Simulation summary

BaAgP (P63/mmc), (10-12) surface
functional: PBE
ionization energy: 3.0 eV

Ce₂N₂Te(001) (I4/mmm)
functional: r2SCAN+rVV10
ionization energy: 5.9 eV

MoBS₃(0001) (P3̄m1)
functional: r2SCAN+D4
ionization energy: 5.5 eV

alpha-AlNaO₂(101̄4) (R3̄m)
functional: r2SCAN
ionization energy: 5.4 eV

ScPS₄(001) (C2/m)
functional: r2SCAN+rVV10
ionization energy: 6.6 eV

ThN2H2 (P21/m), (10-1) surface
functional: r2SCAN+rVV10
ionization energy: 4.0 eV

PbMg2I6 (P-3m1), (0001) surface
functional: r2SCAN+rVV10
ionization energy: 6.1 eV

LaHSe(101̄0) (P6₃/mmc)
functional: r2SCAN+rVV10
ionization energy: 5.4 eV

CrPb₂O₅(110) (C2/m), non-spin-polarized
functional: r2SCAN+rVV10
ionization energy: 5.6 eV

TlScS2 (P-3m1), (0001) surface
functional: r2SCAN+rVV10
ionization energy: 4.4 eV

Cu₂GeI₄(001) (P2/m)
functional: optB86b-vdW
ionization energy: 5.4 eV

alpha-ZrNCl(001) (Pmmn)
functional: r2SCAN+rVV10
ionization energy: 6.8 eV

Tl₂OBr₂Cl₂(001) (I4/mmm)
functional: r2SCAN+rVV10
ionization energy: 7.9 eV

B-Ta2O5 (C2/c), (111) surface
functional: r2SCAN
ionization energy: 7.6 eV

ThNF(101) (Pnma)
functional: r2SCAN
ionization energy: 4.3 eV

TiCrO₅(110) (C2/c), non-spin-polarized
functional: r2SCAN+rVV10
ionization energy: 8.7 eV